Task: estimate the SevenNet-l3i5 (machine-learned potential) result for tetragonal ThOTe (space group No. 129).
Answer: shear modulus (Hill average) 35.45 GPa, Young's modulus (Hill average) 91.35 GPa, elastic constant C11 149.2 GPa, elastic constant C12 67.10 GPa, elastic constant C13 58.32 GPa and elastic constant C33 63.32 GPa

Q: What does MACE-MPA-0 (machine-learned potential) give for L12 PtNi3 (space group No. 221)?
A: The shear modulus (Hill average) is 92.86 GPa, the Young's modulus (Hill average) is 243.2 GPa, the elastic constant C11 is 292.2 GPa, the elastic constant C12 is 172.9 GPa, the elastic constant C44 is 124.9 GPa and the Poisson's ratio (Hill average) is 0.309.

Q: What does PET-OMAD-S (machine-learned potential) give for VNbC2 (space group P4/mmm)?
A: The shear modulus (Hill average) is 155.6 GPa, the Young's modulus (Hill average) is 393.4 GPa, the elastic constant C11 is 484.8 GPa, the elastic constant C12 is 220.5 GPa, the elastic constant C13 is 130.7 GPa and the elastic constant C33 is 571.0 GPa.

Q: What does EAM (force field) give for cubic AlNi2Ti (space group No. 225)?
A: The shear modulus (Hill average) is 22.74 GPa, the Young's modulus (Hill average) is 63.66 GPa, the elastic constant C11 is 107.5 GPa, the elastic constant C12 is 104.6 GPa, the elastic constant C44 is 68.91 GPa and the Poisson's ratio (Hill average) is 0.400.
Experiment gives AlNi2Ti (phase not stated) a Young's modulus of 262.3 GPa (reaction phase in brazed joint, nanoindentation).

Q: What does MACE-MPA-0 (machine-learned potential) give for orthorhombic CsCNO (space group No. 62)?
A: The shear modulus (Hill average) is 2.51 GPa, the Young's modulus (Hill average) is 7.10 GPa, the Poisson's ratio (Hill average) is 0.416, the longitudinal speed of sound in a polycrystal is 2.460 km/s, the transverse speed of sound in a polycrystal is 0.933 km/s and the elastic Debye temperature is 107.5 K.

Q: What does PET-OMat-S (machine-learned potential) give for cubic MgHgPtGd (space group No. 216)?
A: The shear modulus (Hill average) is 4.36 GPa, the Young's modulus (Hill average) is 12.83 GPa, the elastic constant C11 is 96.20 GPa, the elastic constant C12 is 65.55 GPa, the elastic constant C44 is 1.18 GPa and the Poisson's ratio (Hill average) is 0.472.

Task: estimate the DFT-PBE result for zinc-blende BeS.
Answer: shear modulus (Hill average) 66.29 GPa, Young's modulus (Hill average) 160.7 GPa, elastic constant C11 157.1 GPa, elastic constant C12 60.89 GPa and elastic constant C44 82.16 GPa

Task: estimate the SevenNet-l3i5 (machine-learned potential) result for monoclinic Ta2ScLuO8 (space group No. 3).
Answer: shear modulus (Hill average) 63.62 GPa, Young's modulus (Hill average) 168.5 GPa, Poisson's ratio (Hill average) 0.324, longitudinal speed of sound in a polycrystal 5.544 km/s, transverse speed of sound in a polycrystal 2.827 km/s and elastic Debye temperature 408.1 K

Task: estimate the PET-OMat-S (machine-learned potential) result for TaVMoC2 (space group R3m).
Answer: shear modulus (Hill average) 127.5 GPa, Young's modulus (Hill average) 328.1 GPa, elastic constant C11 444.8 GPa, elastic constant C12 133.9 GPa, elastic constant C13 180.2 GPa and elastic constant C33 424.8 GPa

Q: What does MACE-MPA-0 (machine-learned potential) give for cubic CoFe (space group No. 221) (constrained to the BeCo lattice)?
A: The shear modulus (Hill average) is 179.4 GPa, the Young's modulus (Hill average) is 468.2 GPa, the elastic constant C11 is 468.2 GPa, the elastic constant C12 is 365.2 GPa, the elastic constant C44 is 385.0 GPa and the Poisson's ratio (Hill average) is 0.305.

Task: estimate the MACE-MPA-0 (machine-learned potential) result for monoclinic TiLa2CaO6 (space group No. 14).
Answer: shear modulus (Hill average) 62.83 GPa, Young's modulus (Hill average) 163.8 GPa, Poisson's ratio (Hill average) 0.304, longitudinal speed of sound in a polycrystal 6.335 km/s, transverse speed of sound in a polycrystal 3.364 km/s and elastic Debye temperature 466.5 K

Q: What does EAM (force field) give for trigonal Al2CuNi (space group No. 156) (remark: doubtful: it relaxed to a cell whose proportions differ from the given one's by over 8%)?
A: The shear modulus (Hill average) is 28.95 GPa, the Young's modulus (Hill average) is 77.40 GPa, the elastic constant C11 is 112.2 GPa, the elastic constant C12 is 65.17 GPa, the elastic constant C13 is 54.20 GPa and the elastic constant C33 is 140.6 GPa.

Q: What does MACE-MPA-0 (machine-learned potential) give for rhombohedral FeCr3Si4 (space group No. 146)?
A: The shear modulus (Hill average) is 106.2 GPa, the Young's modulus (Hill average) is 263.1 GPa, the elastic constant C11 is 323.3 GPa, the elastic constant C12 is 102.5 GPa, the elastic constant C13 is 98.30 GPa and the elastic constant C33 is 269.4 GPa.

Task: estimate the PET-OMat-S (machine-learned potential) result for Zn6SSe4Te (space group P3m1).
Answer: shear modulus (Hill average) 26.69 GPa, Young's modulus (Hill average) 68.76 GPa, elastic constant C11 95.30 GPa, elastic constant C12 35.41 GPa, elastic constant C13 30.20 GPa and elastic constant C33 104.4 GPa

Task: estimate the MACE-MPA-0 (machine-learned potential) result for LaScO3 (space group P2/m).
Answer: shear modulus (Hill average) 43.01 GPa and Young's modulus (Hill average) 113.3 GPa

Task: estimate the Stillinger-Weber (force field) result for tetragonal ordered Cd0.5Hg0.5Te (space group No. 115).
Answer: shear modulus (Hill average) 17.07 GPa, Young's modulus (Hill average) 45.15 GPa, elastic constant C11 67.40 GPa, elastic constant C12 26.28 GPa, elastic constant C13 33.76 GPa and elastic constant C33 59.78 GPa